At the TPSS level, Al2Si2O7 (C2/c) (remark: doubtful: it includes the strain energy of another functional's geometry) shows a heat of formation of -2.98 eV/atom. In experiments on Al2Si2O7 (metakaolinite), the formation enthalpy is -792.7 kcal/mol, or -3.125 eV/atom (298 K). At the DFT-PBE level, fluorite-type Al2Cu shows a heat of formation of -0.19 eV/atom. As measured, Al2Cu (θ, I4/mcm) has a formation enthalpy of -40.2 kJ/mol. At the WC level, tetragonal BaO6SrTi2 (P4mm, no. 99) (remark: doubtful: it includes the strain energy of another functional's geometry) shows a heat of formation of -3.46 eV/atom. At the PBE+U level, rhombohedral Ba4CrO6 (R-3c, no. 167) shows a heat of formation of -2.74 eV/atom. According to PW91, CdPbTe2 (R3m) has a heat of formation of -0.29 eV/atom. At the DFT-r2SCAN level, monoclinic C4HfSr (C2/m, no. 12) (remark: doubtful: it includes the strain energy of another functional's geometry) shows a heat of formation of -0.17 eV/atom. According to DFT-r2SCAN, trigonal CuPtSn2 (P-3m1, no. 164) (remark: doubtful: it includes the strain energy of another functional's geometry) has a heat of formation of -0.32 eV/atom. At the r2SCAN+rVV10 level, trigonal AgBiCuSn (P3m1, no. 156) (remark: doubtful: it includes the strain energy of another functional's geometry) shows a heat of formation of 0.09 eV/atom. At the optB86b-vdW level, hexagonal InS (P6_3/mmc, no. 194) (initial space group P63/mmc) shows a heat of formation of -0.61 eV/atom. Measurements on InS (Pnnm) find a formation enthalpy of -138.1 kJ/mol, or -0.7157 eV/atom (298.15 K). According to DFT-r2SCAN, hexagonal Se3W (P6/mmm, no. 191) has a heat of formation of 0.15 eV/atom. At the SevenNet-l3i5 (machine-learned potential) level, trigonal Cu2Pd (P-3m1, no. 164) shows a heat of formation of -0.05 eV/atom. According to DFT-PBEsol, orthorhombic B4SnZn (Pmmm, no. 47) has a heat of formation of 0.48 eV/atom. According to DFT (LDA), hexagonal MoO4W (P-6m2, no. 187) (remark: doubtful: it includes the strain energy of another functional's geometry) has a heat of formation of -2.28 eV/atom. At the DFT-PBE level, monoclinic CoNiPt2Si4 (Pm, no. 6) shows a heat of formation of -0.60 eV/atom. At the DFT-r2SCAN level, hexagonal C2NbV (P-6m2, no. 187) (remark: doubtful: it includes the strain energy of another functional's geometry) shows a heat of formation of -0.21 eV/atom. At the PET-OMat-S (machine-learned potential) level, trigonal CuNiRu (P3m1, no. 156) shows a heat of formation of 0.17 eV/atom. According to DFT-PBEsol, CSi3O8 (P3m1) has a heat of formation of -2.24 eV/atom. At the DFT-PBE level, Mg2Cd4Se3Te3 (P3m1) shows a heat of formation of -0.68 eV/atom. According to DFT-PBE, tetragonal Er2Ga10Mn (I4/mmm, no. 139) has a heat of formation of -0.26 eV/atom. At the rSCAN level, orthorhombic Si4TiW (Amm2, no. 38) (remark: doubtful: it includes the strain energy of another functional's geometry) shows a heat of formation of -0.17 eV/atom. According to PET-OMat-S (machine-learned potential), tetragonal As4GeMgSi2 (I-4, no. 82) has a heat of formation of -0.05 eV/atom. At the DFT-PBEsol level, monoclinic N3VZr2 (C2/m, no. 12) shows a heat of formation of -1.63 eV/atom. According to PBE+D3(BJ), trigonal MoSSe (P-3m1, no. 164) has a heat of formation of -0.84 eV/atom. At the DFT (LDA) level, orthorhombic AlGaN2 (Pmma, no. 51) (remark: doubtful: it includes the strain energy of another functional's geometry) shows a heat of formation of -0.73 eV/atom.